compound; space group; system; functional; remark; result
Ag-Cu compound AgCu; P4/nmm; -; PET-OMAD-S (machine-learned potential); -; mean atomic volume 14 Å^3/atom
Sb3V3N8; R3; -; DFT (PBE); -; "calculated largest energy gap near the Fermi level 1.007 eV; calculated gap between the highest occupied and lowest unoccupied levels 1.007 eV"
Co-Ni-Cu compound CoNiCu; P3m1; (11-20) facet, 3.8 Å film; DFT (PBE); -; workfunction 4.4 eV
Al3Ga2InP3As3; Cm; -; PET-OMAD-S+D3(BJ) (machine-learned potential); -; mean atomic volume 22 Å^3/atom
barium titanium zirconium oxide (Ba2TiZrO6); P4/mmm; -; DFT (r2SCAN); -; mean atomic volume 14 Å^3/atom
palladium sulfide (Pd4S); P-421c; (001) facet, 11.1 Å film; rev-vdW-DF2; doubtful: it includes the strain energy of another functional's geometry; surface formation energy 1.6 J/m2
CoSe; P63/mmc; -; DFT (PBE); doubtful; average vF 3.163 10⁵ m/s
W-Mo compound WMo; Cmmm; (100) facet, 11.1 Å film; DFT (PBEsol); doubtful: it includes the strain energy of another functional's geometry; surface formation energy 4.0 J/m2